Task: estimate the r2SCAN+rVV10+SOC result for neutral Cd_i in tetragonal CdZn3S2Se2 in P-4m2 (32-atom cell, μi = μi(pure element)) (remark: doubtful: it includes the strain energy of another functional's geometry).
Answer: defect formation energy 3.3 eV

Q: What does LDA give for a monoclinic Ag2PbBr4(110) slab in C2/m (12.7 Å thick)?
A: The calculated bandgap energy is 2.3 eV.

Task: estimate the PBEsol result for a (110) film of GaGe2Bi (about 8 Å thick).
Answer: unit-cell edge length a 7.396 Å, lattice parameter b 7.396 Å, nearest-neighbor distance averaged over all atoms 2.531 Å and distance between the outermost atomic planes 7.273 Å

Q: What does PET-MAD-S 1.6 (machine-learned potential) give for tetragonal V3Rh2Pt in P4/mmm?
A: The mean atomic volume is 14 Å^3/atom.

Q: What does HSEsol give for a (110)-oriented film of Pd5Sn (parent-cubic {111} orientation, thickness of about 9 Å, with replacement of the outermost palladium by platinum)?
A: The electronic DOS in a window of about ±0.2 eV centered on the Fermi energy is 0.485 states/eV per atom.

Task: estimate the HSE06 result for an isolated sheet of rhombohedral MnC2O6 in R-3 (layer number N = 1).
Answer: net magnetization 0.3 μB per atom

Task: estimate the HLE17 result for trigonal Pt2Bi3Te in P-3.
Answer: electronic DOS in a window of about ±0.4 eV centered on the Fermi energy 0.466 states/eV per atom

Task: estimate the MACE-MPA-0 (machine-learned potential) result for Ag substituting for Cu in Rh3Cu in I4/mmm (1 in 8).
Answer: substitutional energy 0.9 eV

Task: estimate the HSE06 result for Pb substituting for Li (site 1 of 2) in Li2MgMnF6 in R3 (1 in 8) (remark: doubtful: it includes the strain energy of another functional's geometry).
Answer: substitutional energy 6.0 eV

Q: What does MS0 give for a rhombohedral Sc4HfAl2(10-11) slab in R-3m (8.2 Å thick) (remark: doubtful: it includes the strain energy of another functional's geometry)?
A: The surface energy σ is 1.5 J m-2.

Q: What does LDA give for Al_Si (3-fold site) in monoclinic Hf3Ni2Si4 in C2/m (1 of 12 replaced) (remark: doubtful: it includes the strain energy of another functional's geometry)?
A: The substitutional energy is 0.7 eV.

Q: What does r²SCAN give for tetragonal CrRuIr6 in P4/mmm?
A: The electronic DOS in a window of about ±0.4 eV centered on the Fermi energy is 0.867 states/eV per atom, the spin polarization around the Fermi energy is 8.00 % and the maximum local spin moment is 2.546 Bohr magnetons.